Simulation summary

DFT-r2SCAN gives tetragonal Ni7GeSb2 (I4/mmm) an absorption of a small sphere in water (400 to 700 nm) of 20 μm²/μm³ and an absorption of a small sphere in water (700 to 1350 nm) of 3.8 μm²/μm³. DFT-r2SCAN gives SrAg4Ga2 (P42/mnm) an absorption of a small sphere in water (400 to 700 nm) of 20 μm²/μm³ and an absorption of a small sphere in water (700 to 1350 nm) of 4.7 μm²/μm³. DFT-r2SCAN predicts that trigonal V10Si6B (P-31m) has an absorption of a small sphere in water (400 to 700 nm) of 14 μm²/μm³ and an absorption of a small sphere in water (700 to 1350 nm) of 5.0 μm²/μm³. DFT-r2SCAN predicts that cubic ZrCu4In (F-43m) has an absorption of a small sphere in water (400 to 700 nm) of 16 μm²/μm³ and an absorption of a small sphere in water (700 to 1350 nm) of 2.2 μm²/μm³. DFT-r2SCAN gives Ni2GaP (P21/c) an absorption of a small sphere in water (400 to 700 nm) of 15 μm²/μm³ and an absorption of a small sphere in water (700 to 1350 nm) of 5.5 μm²/μm³. DFT-r2SCAN predicts that tetragonal Zr4RhGe (I422) has an absorption of a small sphere in water (400 to 700 nm) of 16 μm²/μm³ and an absorption of a small sphere in water (700 to 1350 nm) of 3.9 μm²/μm³. DFT-r2SCAN gives tetragonal BaPtAl3 (I4mm) an absorption of a small sphere in water (400 to 700 nm) of 23 μm²/μm³ and an absorption of a small sphere in water (700 to 1350 nm) of 4.4 μm²/μm³. DFT-r2SCAN predicts that TaNi4Zn3 (P4/mmm) has an absorption of a small sphere in water (400 to 700 nm) of 21 μm²/μm³ and an absorption of a small sphere in water (700 to 1350 nm) of 4.9 μm²/μm³. DFT-r2SCAN predicts that cubic MgPtZn2 (Fm-3m) has an absorption of a small sphere in water (400 to 700 nm) of 30 μm²/μm³ and an absorption of a small sphere in water (700 to 1350 nm) of 1.3 μm²/μm³. DFT-r2SCAN predicts that HfNb3 (Immm) has an absorption of a small sphere in water (400 to 700 nm) of 16 μm²/μm³ and an absorption of a small sphere in water (700 to 1350 nm) of 3.0 μm²/μm³. DFT-r2SCAN gives BaZnIn (P63/mmc) an absorption of a small sphere in water (400 to 700 nm) of 24 μm²/μm³ and an absorption of a small sphere in water (700 to 1350 nm) of 6.6 μm²/μm³. r2SCAN+rVV10 predicts that CaY4Bi5 (Immm) has an absorption of a small sphere in water (400 to 700 nm) of 13 μm²/μm³ and an absorption of a small sphere in water (700 to 1350 nm) of 7.4 μm²/μm³. DFT-r2SCAN predicts that rhombohedral Ni4Al3Si (R3) has an absorption of a small sphere in water (400 to 700 nm) of 12 μm²/μm³ and an absorption of a small sphere in water (700 to 1350 nm) of 5.5 μm²/μm³. DFT-r2SCAN predicts that CaLa2Cu2 (P4/mbm) has an absorption of a small sphere in water (400 to 700 nm) of 30 μm²/μm³ and an absorption of a small sphere in water (700 to 1350 nm) of 5.5 μm²/μm³. DFT-r2SCAN gives orthorhombic Ca3Cu4 (Cmcm) an absorption of a small sphere in water (400 to 700 nm) of 36 μm²/μm³ and an absorption of a small sphere in water (700 to 1350 nm) of 4.1 μm²/μm³. r2SCAN+rVV10 gives tetragonal Ca4LaSe5 (I4/mmm) an absorption of a small sphere in water (400 to 700 nm) of 2.4 μm²/μm³ and an absorption of a small sphere in water (700 to 1350 nm) of 14 μm²/μm³.